Computed values

crystal; space group; case; functional; remark; result
4H-silicon carbide; P6₃mc, No. 186; Mg dopant on a Si site, 4H polytype, charge +1, spin 3/2, on the quasi-cubic site of Si, about C3v symmetry, nucleus: C with 4 Si at 1.90 to 1.92 Å, 3.15 Å from the atom with the most spin; r2SCAN on HSE06 geometries; -; net spin on the atom (in its Voronoi cell) 0.065 electrons
anosovite-type tantalum(V) nitride; -; interstitial W; G₀W₀@r2SCAN + r2SCAN relaxation energies; "a lower state may be missing; spin-orbit coupling matters here, and is left out; less sure for a partly filled d or f shell; a charge may not be stable; not converged with the cell's size; not checked against measurements"; transition level above valence band (+3/+2) 1.29 eV
chlorination of AlCl₃* to AlCl₄* by adsorbed scandocene chloride leaving Cp2Sc* on the Al/Sc-terminated (111) face of Al₃Sc; -; -; r2SCAN+rVV10//rev-vdW-DF2; this method puts whole depositions too far uphill; reaction energy (each species adsorbed separately) 0.66 eV
cubic indium(III) oxide; -; vacancy–Mg complex (V_O–Mg_In), charge +1, on the In site with 6 O at 2.13 to 2.23 Å, atom: O with 1 Mg at 2.10 Å and 3 In at 2.11 to 2.27 Å, 2.1 Å from the defect; r2SCAN ΔSCF; such values missed their lab check; "core-level O 1s binding-energy shift (relative to the perfect crystal) 0.38 eV; initial-state part of the O 1s shift (relative to the perfect crystal) 0.35 eV; final-state (screening) part of the O 1s shift (relative to the perfect crystal) 0.03 eV"